First-principles data

With TPSS, we obtain for ScHfTaO6 [P-31c, No. 163] an average electron effective mass of 1.19 mₑ.
Calculations on hexagonal SrNiO3 (at 6 GPa) with HSE06 yield a strong-absorption onset (α = 10 μm⁻¹) of 3.490 eV, a power reflection coefficient at 589 nm of 18.86 %, a refractive index at 589 nm of 2.535, a k (589 nm) of 0.000, a refractive index at 193 nm of 1.236 and a k (193 nm) of 1.234.
With GGA-PBEsol, we obtain for InCuSb [F-43m, No. 216] a wavenumber of the lowest-lying optical phonon at the Brillouin zone centre (negative if imaginary) of 110.0 1/cm.
Calculations on C14H8Se2 [P2_1/c, No. 14] (+2% biaxial strain in the (100) plane) with TASK (remark: doubtful) yield a hole effective mass (harmonic mean over directions) of 3.187 mₑ.